Computed values

At the r2SCAN+rVV10 level, the (3 3 1) surface plane of cubic CsK₂Sb (cesium potassium antimonide) [Fm-3m, cubic] shows a surface formation energy of 0.4 J m-2.